amorphous In-Zn oxide (In:Zn = 2:1), O atom (bonded to 1 In and 3 Zn; 2.60 Å from the defect) at interstitial H (charge -1; as H on metal; nearest metals Zn at 2.0 Å, In at 2.0 Å, Zn at 2.0 Å, Zn at 2.3 Å and Zn at 3.1 Å) by DFT-r2SCAN (remark: such values missed their lab check; a learned potential made the glass; it may ionize in a larger cell; usually not the lowest form at this charge) => C_Q(¹⁷O) 2.70 MHz, electric-field-gradient (EFG) asymmetry η 0.28
amorphous gallium-zinc oxide (1:1 Ga:Zn), Ga atom (bonded to 4 O; 3.00 Å from the defect) (the lower in coupling of 2 such) at interstitial H (charge -1; as a hydroxyl; nearest metals Zn at 2.2 Å, Zn at 2.4 Å, Ga at 2.5 Å, Ga at 3.0 Å and Ga at 3.0 Å) by HSE06 on r²SCAN geometries (remark: such values missed their lab check; a learned potential made the glass; metals trap two of the electrons; includes a lasting rearrangement of the glass) => ⁷¹Ga C_Q 14.6 MHz
h-BN [P63/mmc], Al on B's site next to N on B's site, at the measured lattice, charge -1, spin 1/2, about C1 symmetry, nucleus: Al with 3 N at 1.80 Å, part of the defect, 2.41 Å from the atom with the most spin by r²SCAN on HSE06 geometries (remark: this charge is never the stable one; a lower, rearranged state exists) => ²⁷Al nuclear quadrupole coupling constant (NQCC) 6.41 MHz, N↑ − N↓ in the atom's Voronoi cell 0.247 electrons
baddeleyite-type hafnium oxide, defect pair of substitutional La on the Hf site and substitutional Nb on the Hf site (La_Hf–Nb_Hf), charge +2, spin 1, about C1 symmetry, nucleus: Hf with 7 O at 2.02 to 2.51 Å, 6.39 Å from the atom with the most spin by DFT-HSE06 (remark: the isotropic part lacks core polarization) => hafnium-177 hyperfine interaction tensor eigenvalue closest to zero -10.2 MHz, principal component of A(¹⁷⁷Hf) with the second-largest magnitude -10.6 MHz, ¹⁷⁷Hf HFC principal value Aii (greatest in magnitude) -11.8 MHz
amorphous indium-gallium oxide (2:1 In:Ga), In atom (with a share of the trapped electrons; neighbours O at 2.10, 2.24 and 2.28 Å; nearest metal Ga at 2.63 Å; 2.55 Å from the defect) at interstitial H (charge -1; as a hydroxyl; nearest metals In at 2.6 Å, In at 2.6 Å, In at 2.6 Å, Ga at 2.8 Å and In at 2.9 Å) by DFT-r2SCAN (remark: a learned potential made the glass; it may ionize in a larger cell; metals trap two of the electrons, and in HSE06 such forms are almost never as stable as charge +1) => gain ΔNs in sphere-integrated s-state occupation, referenced to the same atom in the defect-free system 0.24
reaction Si2H6* → 2 SiH3* on Ni-terminated δ-Ni2Si(100) (axes b < a < c) precovered with 2.9 PF3 per nm², 1.05 nm² cell by harmonic transition-state theory on rev-vdW-DF2 (remark: this method missed its lab check on clean surfaces' barriers; the layer rearranges into a higher form than its reference, and a lower one may exist; it may split as it lands; the barrier may be too high, as the path starts above the reactants' lowest state; the saddle has no imaginary mode on a rigid slab; the barrier may be too low, as DFT didn't follow the whole path; an earlier saddle may be higher) => 200 °C forward rate constant, log10(k/s⁻¹) 3.2, 300 °C forward rate constant, log10(k/s⁻¹) 4.9, 400 °C forward rate constant, log10(k/s⁻¹) 6.1
trigonal Al₃Pd₂ [P3̄m1, no. 164] by PBEsol + non-self-consistent spin-orbit coupling on rescaled r²SCAN geometries (remark: not checked against measurements) => bulk ballistic conductance per unit area along [0001] at room temperature 0.449 ×10¹⁵ S/m²
one chlorine atom introduced into the amorphous Ru₇₀Ta₃₀ structure, in one cell, at the most stable site, with nearby atoms Ru 2.32, Ru 2.35, Ru 2.46, Ta 2.50, Ta 2.59, Ta 2.62 Å away by DFT-r2SCAN (remark: a learned potential made the glass) => vibration frequency of the softest of the three chlorine modes in a static host 208 cm⁻¹, ν2 of Cl (fixed host, ν1 ≤ ν2 ≤ ν3) 280 cm⁻¹, highest of the three local vibrational mode (LVM) frequencies of Cl in the frozen host 307 cm⁻¹
amorphous Ga-Zn oxide (Ga:Zn = 2:1), Zn atom (bonded to 4 O at 1.89 to 2.03 Å), defect-free, quenched sample 5 by LAK on r²SCAN geometries (remark: such values missed their lab check; a learned potential made the glass) => ⁶⁷Zn quadrupolar coupling constant C_Q -22.9 MHz
tetragonal Al₃Ru₂ [I4/mmm, no. 139], vacancy-mediated In diffusion, on Al's site, paired with a vacancy of Al by optB86b-vdW on r²SCAN geometries (remark: not checked against measurements) => solute–vacancy binding energy (positive = attractive) 0.24 eV
amorphous 2:3:1 indium-gallium-zinc oxide, O atom (bonded to 2 In, 1 Ga and 1 Zn; 3.04 Å from the defect) at an O vacancy holding one H (charge -1; as H on metal; the missing O was bonded to 2 In, 1 Ga and 1 Zn; nearest metals In at 1.7 Å, Zn at 2.2 Å, Ga at 2.3 Å, In at 3.1 Å and Ga at 3.4 Å) by HSE06 on r²SCAN geometries (remark: such values missed their lab check; a learned potential made the glass; it may ionize in a larger cell; metals trap two of the electrons, and in HSE06 such forms are almost never as stable as charge +1) => C_Q(¹⁷O) -2.98 MHz
Sc(NH₂)Cl₂ + NH₃ → Sc(NH₂)₂Cl + HCl (gas-phase protonolysis) by PW6B95-D3(BJ)//ωB97X-D3(BJ) (remark: the same calculation in ωB97M-V missed its lab check on transition metals' reaction enthalpies) => ΔH_rxn at 298 K 109.6 kJ mol⁻¹
β-ZrF4(100), reaction Zr(tfac)2* + 2 F* → Zr vacancy + ZrF2(tfac)2(g) (tfac = trifluoroacetylacetonate) at a top Zr atom (originally bonded to 6 F), 1.54 nm² cell by RPBE//r²SCAN+rVV10 (remark: not checked against measurements; a state may be metastable; crowded by its periodic images) => desorption energy (E_des) of the etch product -0.48 eV
InGaZnO₄ (amorphous, 6.9 surface OH per nm²), surface O atom (bonded to Ga and In, and to Al of the adsorbate; 1.2 Å below the adsorbate-free surface's top heavy atom) beside the adsorbed product of the step O-AlEt2* + H2O → O-AlEt(OH)* + C2H6 (earlier: AlEt3 monomer binds at O-H and loses Et as C2H6), coverage 0.86 per nm² by HSE06 ΔSCF on r²SCAN+rVV10 geometries (remark: its lab check passed, but had no case like this; one small patch, and a learned potential made the glass; the surface is metastable, as it has a lower form; the product may have lower forms) => O 1s core-level binding energy (CLBE, from the surface's pre-adsorption vacuum level, aligned to one measured peak) 535.38 eV, ΔEB(O 1s) relative to the substrate line 0.84 eV
Mo(110) with a 0.5 ML p(2×1) O overlayer in threefold hollow sites, reaction SiH3(NiPr2) → SiH3* + NiPr2* (dissociative adsorption), 1.12 nm² cell by r²SCAN+rVV10 (remark: this method missed its lab check on barriers; a barrierless path may exist; a lower path may exist) => transition-state energy relative to the adsorbed state 1.19 eV, transition state energy with respect to the isolated reactants 0.48 eV, Ea,rev 0.86 eV, max(Ej − Ei) over all states i and later states j of the reaction path 1.19 eV
Ta [Im-3m], P migration by the interstitial mechanism, at the highest saddle for diffusion in three dimensions, P next to 8 Ta by DFT-r2SCAN => partial charge on phosphorus from Bader analysis -1.56 e, P Bader volume 16.6 Å^3
amorphous gallium-zinc oxide (1:5 Ga:Zn), H atom (neighbours Zn at 1.62 Å (which has 3 O), Zn at 1.73 Å (3 O); nearest O at 2.55 and 2.76 Å) at an O vacancy holding one H (charge 0; as H on metal; the missing O was bonded to 4 Zn; nearest metals Zn at 1.8 Å, Zn at 1.9 Å, Zn at 2.1 Å, Zn at 2.4 Å and Zn at 3.6 Å) by LAK on r²SCAN geometries (remark: a learned potential made the glass; this form is never the stable one in HSE06) => integrated s spin density within the atom's PAW sphere 0.001 electrons
adsorbed SiF₂N(CH₃)₂ splitting into adsorbed N(CH₃)₂ and SiF₂ on tetragonal MoSi₂(110) with Mo/Si termination by optB88-vdW//rev-vdW-DF2 (remark: not checked against measurements) => ΔE of reaction with adsorbates at infinite separation 0.67 eV
tetragonal strontium titanate, substitutional Ru on the Ti site (Ru_Ti), charge 0, spin 1, about C1 symmetry by r²SCAN on HSE06 geometries (remark: some of the distortion may be the host's own) => summed spin population Σρ(O) 0.61 electrons, summed spin population Σρ(Ru) 1.38 electrons, summed spin population Σρ(Sr) 0.01 electrons, summed spin population Σρ(Ti) 0.01 electrons
elementary step AlH(CH₃)₂* → AlH(CH₃)* + CH₃* on IrAl(110) (Al/Ir termination) precovered with 7.8 CH₃ per nm², 1.02 nm² cell by RPBE//rev-vdW-DF2 (remark: the saddle has no imaginary mode on a rigid slab; the surface itself rearranges; the layer rearranges into a higher form than its reference, and a lower one may exist; the clean surface was searched harder than the layer; it binds differently on the clean surface) => change in apparent activation energy relative to the clean surface, both measured from the gas phase 4.41 eV
monoclinic gallium oxide, defect pair of substitutional In on the Ga site and interstitial H (In_Ga–Hᵢ), charge +1, on the Ga site with 6 O at 1.94 to 2.07 Å by DFT-r2SCAN => q_Bader(O) averaged over 2 atoms 2.8 Å from the defect center -1.31 e, Q_O (Bader, single atom at r = 2.9 Å from the defect centre) -1.29 e, Q_O (Bader, single atom at r = 3.1 Å from the defect centre) -1.29 e, Q_O (Bader, single atom at r = 3.2 Å from the defect centre) -1.31 e, Q_Ga (Bader, single atom at r = 3.3 Å from the defect centre) 1.90 e, Q_O (Bader, single atom at r = 3.5 Å from the defect centre) -1.31 e
reaction Ru(C2H5)Cp(CO)2* + O* → Ru(C2H4)Cp(CO)2* + OH* on Ru(0001) precovered with 7.5 O per nm², 1.59 nm² cell by rev-vdW-DF2 (remark: this method missed its lab check on clean surfaces' barriers; an adsorbed state may be short-lived) => transition-state energy relative to the separately adsorbed reactants 1.94 eV
alpha-molybdenum ditelluride, interstitial W (Wᵢ) by r²SCAN+rVV10 => net atomic charge of W from Bader analysis, defect charge state +2 0.61 e, net atomic charge of W from Bader analysis, defect charge state +1 0.62 e, net atomic charge of W from Bader analysis, defect charge state -1 0.58 e
O vacancy with added NH near the interface of Al2O3 on Al0.25Ga0.75N(0001), 0.8 Å into the amorphous Al2O3 from interface 1, the Ga face, (0001), of Al0.25Ga0.75N against Al2O3 by HISS (remark: one site in one model; the same calculation in HSE06 missed its lab check) => +2/0 CTL relative to the Al₀.₂₅Ga₀.₇₅N VBM 0.99 eV